| formula | symmetry | method | remark | mixing energy relative to IrSbS and IrAsS in the P213 structure [meV atom⁻¹] |
|---|---|---|---|---|
| rhombohedral Ir<sub>4</sub>Sb<sub>3</sub>AsS<sub>4</sub> | R3, rhombohedral | PBE0 | doubtful: it includes the strain energy of another functional's geometry | 25.03 |
| monoclinic Ir<sub>2</sub>SbAsS<sub>2</sub> | P2<sub>1</sub>, monoclinic | PBE0 | doubtful: it includes the strain energy of another functional's geometry | 34.90 |